First-principles data

rev-vdW-DF2 predicts that SiH2I2 adsorbed on the N(CH3)2-precovered, Si-terminated C54-TiSi2(111) surface (3.7 N(CH3)2/nm²) (1.36 nm² cell) (remark: it may split as it lands) has a q_Bader(ads) of 0.00 e, a change in surface work function after adsorption of 0.24 eV and a highest harmonic wavenumber of the adsorbate of 2195 cm^-1.
rev-vdW-DF2 gives MoO2Cl2 adsorbed on the Mo(321) surface precovered with 7.2 × 10^14 CO/cm² (1.11 nm² cell) (remark: the layer rearranges into a higher form than its reference, and a lower one may exist; it may split as it lands) a q_Bader(ads) of -2.11 e, a change in surface work function after adsorption of 0.19 eV and a highest harmonic wavenumber of the adsorbate of 506 cm^-1.